Q: What does r2SCAN+rVV10 give for rock-salt ErSb [Fm-3m]?
A: The plasma frequency is 2.47 eV, the rms Fermi velocity is 7.70 ×10⁵ m/s and the resistivity times mean free path is 63.3 ×10⁻¹⁶ Ω m².

Task: estimate the DFT (r2SCAN) result for Y3Co4Si4 [I-43m, No. 217].
Answer: plasma frequency 2.10 eV, rms Fermi velocity 2.62 ×10⁵ m/s and resistivity times mean free path 31.2 ×10⁻¹⁶ Ω m²

Q: What does DFT (r2SCAN) give for FeNiRhIr [Pmm2, No. 25]?
A: The plasma frequency is 4.20 eV, the rms Fermi velocity is 3.68 ×10⁵ m/s, the resistivity times mean free path is 11.1 ×10⁻¹⁶ Ω m², the lowest plasma frequency is 3.76 eV, the highest plasma frequency is 4.44 eV and the resistivity times mean free path along best axis is 10.2 ×10⁻¹⁶ Ω m².

Task: estimate the DFT (r2SCAN) result for Ti4Mo3Ni [Pmmm, No. 47].
Answer: plasma frequency 5.24 eV, rms Fermi velocity 3.80 ×10⁵ m/s, resistivity times mean free path 7.48 ×10⁻¹⁶ Ω m², lowest plasma frequency 3.96 eV, highest plasma frequency 6.52 eV and resistivity times mean free path along best axis 5.04 ×10⁻¹⁶ Ω m²

Q: What does r2SCAN+rVV10 give for Ba3Sr2LaTe6 [C2/m, No. 12]?
A: The plasma frequency is 2.20 eV, the rms Fermi velocity is 5.43 ×10⁵ m/s, the resistivity times mean free path is 56.7 ×10⁻¹⁶ Ω m², the lowest plasma frequency is 1.88 eV, the highest plasma frequency is 2.39 eV and the resistivity times mean free path along best axis is 49.8 ×10⁻¹⁶ Ω m².

Q: What does DFT (r2SCAN) give for Ba2Pd12As7 [P-3]?
A: The plasma frequency is 2.72 eV, the rms Fermi velocity is 2.91 ×10⁵ m/s, the resistivity times mean free path is 20.9 ×10⁻¹⁶ Ω m², the lowest plasma frequency is 2.23 eV, the highest plasma frequency is 3.50 eV and the resistivity times mean free path along best axis is 13.5 ×10⁻¹⁶ Ω m².

Q: What does DFT (r2SCAN) give for Sr3CaZn8 [R3m, No. 160]?
A: The plasma frequency is 4.96 eV, the rms Fermi velocity is 5.82 ×10⁵ m/s, the resistivity times mean free path is 12.6 ×10⁻¹⁶ Ω m², the lowest plasma frequency is 4.86 eV, the highest plasma frequency is 5.01 eV and the resistivity times mean free path along best axis is 12.3 ×10⁻¹⁶ Ω m².

Task: estimate the DFT (r2SCAN) result for LaFe9Si4 [I4/mcm].
Answer: plasma frequency 2.60 eV, rms Fermi velocity 2.25 ×10⁵ m/s, resistivity times mean free path 18.9 ×10⁻¹⁶ Ω m², lowest plasma frequency 2.44 eV, highest plasma frequency 2.90 eV and resistivity times mean free path along best axis 16.2 ×10⁻¹⁶ Ω m²

Q: What does r2SCAN+rVV10 give for Pd2IrTe6 [C2/m, No. 12]?
A: The plasma frequency is 3.07 eV, the rms Fermi velocity is 4.95 ×10⁵ m/s, the resistivity times mean free path is 28.7 ×10⁻¹⁶ Ω m², the lowest plasma frequency is 1.74 eV, the highest plasma frequency is 3.56 eV and the resistivity times mean free path along best axis is 21.5 ×10⁻¹⁶ Ω m².

Task: estimate the DFT (r2SCAN) result for Ti8Ta2Nb [C2/m].
Answer: plasma frequency 2.84 eV, rms Fermi velocity 2.09 ×10⁵ m/s, resistivity times mean free path 14.1 ×10⁻¹⁶ Ω m², lowest plasma frequency 2.66 eV, highest plasma frequency 2.98 eV and resistivity times mean free path along best axis 13.7 ×10⁻¹⁶ Ω m²

Task: estimate the DFT (r2SCAN) result for Ni3In [Pm-3m].
Answer: plasma frequency 4.52 eV, rms Fermi velocity 3.93 ×10⁵ m/s, resistivity times mean free path 11.4 ×10⁻¹⁶ Ω m² and spin polarisation of current 10 %

Q: What does DFT (r2SCAN) give for Mn2CoNi2PtAl2 [P-4m2, No. 115]?
A: The plasma frequency is 5.70 eV, the rms Fermi velocity is 7.81 ×10⁵ m/s, the resistivity times mean free path is 12.6 ×10⁻¹⁶ Ω m², the lowest plasma frequency is 5.47 eV, the highest plasma frequency is 6.14 eV and the resistivity times mean free path along best axis is 9.82 ×10⁻¹⁶ Ω m².

Task: estimate the DFT (r2SCAN) result for Na4Ag [I4_1/a, No. 88].
Answer: plasma frequency 4.14 eV, rms Fermi velocity 7.40 ×10⁵ m/s, resistivity times mean free path 21.8 ×10⁻¹⁶ Ω m², lowest plasma frequency 4.12 eV, highest plasma frequency 4.17 eV and resistivity times mean free path along best axis 21.7 ×10⁻¹⁶ Ω m²

Q: What does DFT (r2SCAN) give for Ca3Pu2TaN6 [C2/m, No. 12]?
A: The plasma frequency is 1.31 eV, the rms Fermi velocity is 1.55 ×10⁵ m/s, the resistivity times mean free path is 56.8 ×10⁻¹⁶ Ω m², the lowest plasma frequency is 0.89 eV, the highest plasma frequency is 1.88 eV and the resistivity times mean free path along best axis is 29.6 ×10⁻¹⁶ Ω m².

Q: What does DFT (r2SCAN) give for MnCuZnGa [F-43m, No. 216]?
A: The plasma frequency is 6.87 eV, the rms Fermi velocity is 7.71 ×10⁵ m/s, the resistivity times mean free path is 9.74 ×10⁻¹⁶ Ω m² and the spin polarisation of current is 55 %.

Task: estimate the DFT (r2SCAN) result for Pt4Cd3Al [P4/mmm].
Answer: plasma frequency 6.19 eV, rms Fermi velocity 9.55 ×10⁵ m/s, resistivity times mean free path 13.4 ×10⁻¹⁶ Ω m², lowest plasma frequency 5.96 eV, highest plasma frequency 6.63 eV and resistivity times mean free path along best axis 12.7 ×10⁻¹⁶ Ω m²

Q: What does DFT (r2SCAN) give for La2Ni3PtSi4 [P-4m2, No. 115]?
A: The plasma frequency is 4.26 eV, the rms Fermi velocity is 4.42 ×10⁵ m/s, the resistivity times mean free path is 12.7 ×10⁻¹⁶ Ω m², the lowest plasma frequency is 3.08 eV, the highest plasma frequency is 4.75 eV and the resistivity times mean free path along best axis is 10.3 ×10⁻¹⁶ Ω m².

Q: What does DFT (r2SCAN) give for Ba5Ga2Sn [I4/mcm, No. 140]?
A: The plasma frequency is 1.68 eV, the rms Fermi velocity is 3.00 ×10⁵ m/s, the resistivity times mean free path is 57.2 ×10⁻¹⁶ Ω m², the lowest plasma frequency is 0.94 eV, the highest plasma frequency is 1.94 eV and the resistivity times mean free path along best axis is 42.8 ×10⁻¹⁶ Ω m².

Q: What does DFT (r2SCAN) give for ScMg2Al [Pmmm, No. 47]?
A: The plasma frequency is 5.04 eV, the rms Fermi velocity is 6.84 ×10⁵ m/s, the resistivity times mean free path is 13.8 ×10⁻¹⁶ Ω m², the lowest plasma frequency is 4.10 eV, the highest plasma frequency is 6.12 eV and the resistivity times mean free path along best axis is 9.46 ×10⁻¹⁶ Ω m².

Q: What does DFT (r2SCAN) give for Y4RuAu3 [P4/mmm, No. 123]?
A: The plasma frequency is 4.84 eV, the rms Fermi velocity is 6.01 ×10⁵ m/s, the resistivity times mean free path is 13.4 ×10⁻¹⁶ Ω m², the lowest plasma frequency is 4.70 eV, the highest plasma frequency is 4.90 eV and the resistivity times mean free path along best axis is 12.9 ×10⁻¹⁶ Ω m².

Task: estimate the DFT (r2SCAN) result for Zr5Fe4Rh [P4/mmm, No. 123].
Answer: plasma frequency 4.09 eV, rms Fermi velocity 3.84 ×10⁵ m/s, resistivity times mean free path 13.0 ×10⁻¹⁶ Ω m², lowest plasma frequency 2.48 eV, highest plasma frequency 4.69 eV and resistivity times mean free path along best axis 10.0 ×10⁻¹⁶ Ω m²

Q: What does DFT (r2SCAN) give for La2CuSnS5 [Cmc2_1, No. 36]?
A: The plasma frequency is 2.14 eV, the rms Fermi velocity is 3.64 ×10⁵ m/s, the resistivity times mean free path is 41.8 ×10⁻¹⁶ Ω m², the lowest plasma frequency is 1.65 eV, the highest plasma frequency is 2.47 eV and the resistivity times mean free path along best axis is 32.5 ×10⁻¹⁶ Ω m².

Task: estimate the DFT (r2SCAN) result for Hf2TiN2 [C2/m, No. 12].
Answer: plasma frequency 3.33 eV, rms Fermi velocity 3.84 ×10⁵ m/s, resistivity times mean free path 19.0 ×10⁻¹⁶ Ω m², lowest plasma frequency 2.53 eV, highest plasma frequency 4.04 eV and resistivity times mean free path along best axis 14.4 ×10⁻¹⁶ Ω m²

Task: estimate the DFT (r2SCAN) result for Mg3Ga4 [Immm].
Answer: plasma frequency 8.25 eV, rms Fermi velocity 12.2 ×10⁵ m/s, resistivity times mean free path 9.38 ×10⁻¹⁶ Ω m², lowest plasma frequency 6.99 eV, highest plasma frequency 9.21 eV and resistivity times mean free path along best axis 7.88 ×10⁻¹⁶ Ω m²